{"compound": "SiO2", "space_group": "C2/c", "method": "r2SCAN", "electron effective mass [m0]": 0.54, "measured": "SiO2 (amorphous): electron mass = 0.5 m_e (film, tunnelling effective mass, thermally grown thin oxide, Fowler-Nordheim tunnelling)"}
{"compound": "Ge2CSe6", "space_group": "C222", "method": "MACE-MPA-0 (machine-learned potential)", "remark": "doubtful: it relaxed to a cell whose proportions differ from the given one's by over 8%", "formation enthalpy [eV per atom]": 0.27}
{"compound": "Zr2Pt3Se10", "space_group": "P-3m1", "method": "PBE+D3(BJ)", "density of states N(E) averaged over approximately EF ± 0.4 eV [states/eV per atom]": 0.200}
{"compound": "rock-salt CdTe", "space_group": "Fm-3m", "method": "PBEsol+U", "calculated bandgap [eV]": 0.00, "measured": "CdTe (phase not stated): band gap = 1.44 eV (298 K, one of two phases listed, phase not identified)"}
{"compound": "AlPO4", "space_group": "P21", "system": "+3% biaxial strain in the (010) plane", "method": "PBE", "calculated bandgap [eV]": 5.37, "measured": "unstrained AlPO4 (phase not stated): optical gap = 8.1 eV"}
{"compound": "Ti3Nb2C2N3", "space_group": "Imm2", "method": "LAK", "density of states N(E) averaged over approximately EF ± 0.2 eV [states/eV per atom]": 0.393}
{"compound": "DyAlO3", "space_group": "R-3c", "system": "on the lattice of PrAlO3", "method": "PBEsol", "max. atomic spin moment ms [μB]": 4.830, "measured": "unstrained DyAlO3 (Pnma): ordered moment = 8.2 μB (for Dy, 1.5 K)"}
{"compound": "Ti2PdCu", "space_group": "Pmm2", "method": "MACE-MPA-0 (machine-learned potential)", "bulk modulus K [GPa]": 135}
{"compound": "La2NiAl8", "space_group": "P4/mmm", "method": "revPBE", "density of states N(E) averaged over approximately EF ± 0.4 eV [states/eV per atom]": 0.397}
{"compound": "antifluorite Na2S", "space_group": "Fm-3m", "system": "-1.6% biaxial strain in the (001) plane", "method": "PET-OMat-S (machine-learned potential)", "minimum optical phonon frequency ω_min at the Γ point (imaginary modes negative) [cm-1]": 179.3}
{"compound": "RbCdF3", "space_group": "Pm-3m", "system": "-2.25% biaxial strain in the (110) plane", "method": "WC", "calculated minimum direct band gap [eV]": 4.630}
{"compound": "PbSrHf2O6", "space_group": "Pmm2", "system": "+0.75% shear strain between [010] and [100]", "method": "SevenNet-l3i5 (machine-learned potential)", "E_strain [meV atom⁻¹]": 0.191, "shear stress [GPa]": 0.565}
{"compound": "β-Sb2Te3", "space_group": "C2/m", "system": "at 1 GPa", "method": "PBE+D3(BJ)", "maximum distance from Sb to its first-shell neighbors [Å]": 3.254, "volumetric change [%]": -2.847}
{"compound": "LaBiAl2O6", "space_group": "I-42m", "method": "revTPSS", "remark": "doubtful", "hole effective mass mh* harmonically averaged over directions [m0]": 1.296}
{"compound": "Fe7Co", "space_group": "Im-3m", "method": "r2SCAN", "density of states N(E) averaged over approximately EF ± 0.2 eV [states/eV per atom]": 0.562, "spin polarization P close to the Fermi level [%]": -51.89, "max. atomic spin moment ms [μB]": 2.653}
{"compound": "SiC", "space_group": "P3m1", "system": "-3% biaxial strain in the (10-10) plane", "method": "EDIP (force field)", "E_strain [meV atom⁻¹]": 29.70, "average in-plane normal stress (+ tensile, − compressive) [GPa]": -15.77}